{"formula": "NaCl-type copper iodide", "xc": "DFT-r2SCAN", "magnetic moment [μB/atom]": 0.00}
{"formula": "SrZnSnSe₄", "sg": "Ama2", "xc": "r2SCAN+rVV10", "magnetic moment [μB/atom]": 0.00}
{"formula": "Rb₃InGaP₃", "sg": "P-6", "xc": "r2SCAN+rVV10", "magnetic moment [μB/atom]": 0.00}
{"formula": "NiPtGe", "sg": "P4/nmm", "xc": "DFT-r2SCAN", "magnetic moment [μB/atom]": 0.00}
{"formula": "Y₂Au₂Pb", "sg": "P4₂/mnm", "xc": "DFT-r2SCAN", "magnetic moment [μB/atom]": 0.00}
{"formula": "BiSnTe2", "sg": "R-3m", "xc": "r2SCAN+rVV10", "magnetic moment [μB/atom]": 0.00}
{"formula": "A15 Mo₃Ge", "sg": "Pm-3n", "xc": "DFT-r2SCAN", "magnetic moment [μB/atom]": 0.00}
{"formula": "Ta2WRu", "sg": "Fm-3m", "xc": "DFT-r2SCAN", "magnetic moment [μB/atom]": 0.00}